Computed values

crystal  space group  case  theory  remark  ²⁷Al C_Q [MHz]  site spin magnetisation (Voronoi-cell integration) [electrons]
wurtzite AlN  P63mc  O on N's site next to Si on Al's site, charge -1, spin 1/2, about Cs symmetry, nucleus: Al with 4 N at 1.87 to 1.91 Å, 5.13 Å from the atom with the most spin, mean of 2 alike  DD-PBE0 on HSE06 geometries  -  3.26  0.006
alpha-Al2O3  R-3c  interstitial Ta, charge -1, spin 1, about C1 symmetry, nucleus: Al with 6 O at 1.82 to 1.98 Å, 5.03 Å from the atom with the most spin  r2SCAN on HSE06 geometries  this charge is never the stable one; the ground state is unsure  -4.01  0.005